PET-OMAD-S (machine-learned potential) predicts that WAlN2 (No. 156) has a shear modulus (Hill average) of 93.45 GPa, a Young's modulus (Hill average) of 249.5 GPa, an elastic constant C11 of 357.7 GPa, an elastic constant C12 of 204.5 GPa, an elastic constant C13 of 139.7 GPa and an elastic constant C33 of 614.1 GPa.